Calculated properties

Crystal & Symmetry & Case & Functional & Strain along the (010) plane normal [%] \\
\hline
Li2CdGeSe2Te2 & Fmm2 & under biaxial strain of +2% in the (010) plane & HSE & -1.066 \\
MgGaAlSeSTe2 & P1 & +1.5% biaxial strain in the (010) plane & r²SCAN & -1.342 \\
Pd2CuSn & I4/mmm & under biaxial strain of -3% in the (010) plane & r²SCAN & 5.276 \\